With HSE06, we obtain for LaOsGe3 in I4mm an average DOS within approximately ±0.2 eV of the Fermi level of 0.296 states/eV per atom.

Calculations on Ga3BP4 in P-4m2 with GFN1-xTB (tight binding) yield a shear modulus (VRH average) of 44.42 GPa, a Young's modulus E in the Hill approximation of 113.3 GPa, an elastic constant C11 of 147.8 GPa, an elastic constant C12 of 38.77 GPa, an elastic constant C13 of 61.78 GPa and an elastic constant C33 of 139.6 GPa.

Calculations on LaTiIr2Ga in I-4m2 with r2SCAN yield an electron-phonon resistivity at 300 K of 59 μΩ·cm.

Calculations on Sc2In2C in R-3m with PBEsol yield an average DOS within approximately ±0.2 eV of the Fermi level of 0.579 states/eV per atom, an orientationally averaged unscreened plasma frequency of 4.415 eV, an in-plane Drude plasma frequency of 5.234 eV, a Drude plasma frequency for light polarized along c of 1.920 eV, a mean ρ_0 × λ over crystal directions of 14.99 10⁻¹⁶ Ω m² and a product of resistivity and electron mean free path in the ab plane of 11.34 10⁻¹⁶ Ω m².

With HSE06+D3, we obtain for PtS2Cl2 in C2/m (+2.4% uniaxial strain along [010]) an average volume per atom of 21 Å³ per atom.

Calculations on TaPd2Al in Cmmm with HSE06 yield a calculated bandgap energy of 0.0 eV.

Calculations on LuNi2B2C in I4/mmm with LDA yield an average volume per atom of 10 Å³ per atom.

Calculations on LaBr2I in Cmcm with LDA (remark: doubtful: it relaxed to a cell whose proportions differ from the given one's by over 8%) yield a harmonic mean of the directional hole effective masses of 0.681 mₑ.

Calculations on Ga5AlP4As2 in P3m1 (uniaxial strain ∥ [11-20]: -1%) with GFN1-xTB (tight binding) yield a strain energy per atom of 0.486 meV per atom and a tension-positive uniaxial stress of -0.686 GPa.

Calculations on Ba6PtAg in Amm2 with optPBE-vdW yield a calculated bandgap energy of 0.0 eV.

Calculations on Ta2W2Ru in I4/mmm with optB86b-vdW yield an E_form of -0.2 eV per atom.

With r²SCAN+rVV10, we obtain for Rh2Co3Ni in C2/m an average DOS within approximately ±0.2 eV of the Fermi level of 0.866 states/eV per atom, a DOS spin polarization near E_F of -58.71 % and a maximum local spin moment of 2.090 μ_B.

Calculations on ZrCr5Ga2 in P-4m2 with MACE-MPA-0 (machine-learned potential) yield a shear modulus (VRH average) of 88.72 GPa, a Young's modulus E in the Hill approximation of 226.5 GPa, an elastic constant C11 of 316.8 GPa, an elastic constant C12 of 65.61 GPa, an elastic constant C13 of 119.1 GPa and an elastic constant C33 of 280.3 GPa.

With HSE06, we obtain for ScPtAgIn in F-43m a lowest q = 0 optical phonon frequency ν_opt (minus sign if imaginary) of 71.50 cm-1.

Calculations on In3GaAsSb3 in R3m with PBEsol yield an elastic constant C44 of 20.86 GPa, a Poisson's ratio ν_H in the Hill approximation of 0.291, a hardness (Vickers, empirical estimate) of 3.446 GPa, a longitudinal wave speed c_L in a polycrystal of 3.707 km s⁻¹, a polycrystalline transverse sound velocity of 2.013 km s⁻¹ and a Debye characteristic temperature from elastic data of 211.7 K.

With PET-OMAD-S (machine-learned potential), we obtain for MgCu2SiS4 in I-42m a shear modulus (VRH average) of 28.94 GPa, a Young's modulus E in the Hill approximation of 77.57 GPa, an elastic constant C11 of 108.2 GPa, an elastic constant C12 of 71.72 GPa, an elastic constant C13 of 68.67 GPa and an elastic constant C33 of 95.16 GPa.